{"compound": "rhombohedral TlAsF6", "space_group": "R-3, no. 148", "system": "(11-20) surface, 11.3 Å thick layer", "method": "HSE06 hybrid DFT", "γ_surf [J/m^2]": 0.06}
{"compound": "monoclinic Mg3La4Co2", "space_group": "P2/m, no. 10", "system": "(110) surface, 9.9 Å thick layer", "method": "DFT (PBEsol)", "γ_surf [J/m^2]": 0.98}
{"compound": "InAlSe2", "space_group": "R3m", "system": "(11-20) surface, 3.7 Å film", "method": "DFT (PBEsol)", "γ_surf [J/m^2]": 0.19}
{"compound": "monoclinic PbCd3S4", "space_group": "Cm, no. 8", "system": "(010) surface, 8.4 Å thick layer", "method": "DFT-LDA", "remark": "doubtful: it includes the strain energy of another functional's geometry", "γ_surf [J/m^2]": 0.42}
{"compound": "rhombohedral PtAu3", "space_group": "R-3m, no. 166", "system": "(11-20) surface, 5.7 Å thick layer", "method": "EAM (force field)", "γ_surf [J/m^2]": 0.73}
{"compound": "Ta3Mo", "space_group": "P21/m", "system": "(010) surface, 4.6 Å film", "method": "r2SCAN meta-GGA", "γ_surf [J/m^2]": 2.74}
{"compound": "trigonal LaScPd2Ga2", "space_group": "P-3m1, no. 164", "system": "(10-10) surface, 11.5 Å thick layer", "method": "DFT (PBEsol)", "γ_surf [J/m^2]": 1.64}
{"compound": "monoclinic InAl3P2As2", "space_group": "Cm, no. 8", "system": "(010) surface, 8.0 Å thick layer", "method": "HSE06 hybrid DFT", "γ_surf [J/m^2]": 0.80}
{"compound": "tetragonal ZrTi4", "space_group": "I4/m, no. 87", "system": "(110) surface, 13.9 Å thick layer", "method": "EAM (force field)", "γ_surf [J/m^2]": 1.53}
{"compound": "rhombohedral GaAlBi2", "space_group": "R3m, no. 160", "system": "(11-20) surface, 4.5 Å thick layer", "method": "DFT (PBEsol)", "γ_surf [J/m^2]": 0.38}
{"compound": "Zr2NbIn", "space_group": "P4/mmm", "system": "(110) surface, 12.4 Å film", "method": "PET-OMAD-S (machine-learned potential)", "γ_surf [J/m^2]": 1.61}
{"compound": "monoclinic Pb5SnTe6", "space_group": "C2/m, no. 12", "system": "(010) surface, 13.6 Å thick layer", "method": "r2SCAN meta-GGA", "γ_surf [J/m^2]": 0.28}